DFT results

Task: estimate the HSE06 result for interstitial H near the interface of SiO2 on relaxed Si0.25Ge0.75(001) (0.6 Å into the Si0.25Ge0.75 from interface 2, bonded to 2 Si at charge +1, bonded to 1 Si at charge -1, Fermi level at the VBM of Si0.25Ge0.75, against H2 molecules) (remark: one site in one model; its rebonding leaves an atom further out short of a bond; not checked against measurements).
Answer: ΔE_f, charge state 0 1.45 eV and ΔE_f, charge state -1 1.41 eV

Q: What does HSE06 give for interstitial oxygen near the interface between SiO2 and Si(110) (0.3 Å into the amorphous SiO2 from interface 1, bonded to 2 Si at charge 0, Fermi level at the VBM of Si, against O2 molecules) (remark: one site in one model; the defect moves or rebonds away from this site; not checked against measurements)?
A: The ΔE_f, charge state 0 is -3.36 eV.

Q: What does RPBE//rev-vdW-DF2 give for CH2CCH(CH2)O* on Rh(100) (remark: the same calculation in rev-vdW-DF2 missed its lab check)?
A: The energy of formation from CH4(g), H2O(g) and H2(g) is 5.84 eV.

Q: What does HSE06 give for the V_O+H complex in a-InSbO with In:Sb = 5:1 (averaged across sites, E_F at the CBM, relative to half the O2 and half the H2 energies) (remark: a learned potential made the glass; not checked against measurements)?
A: The ΔE_f (charge +1) is 2.62 eV.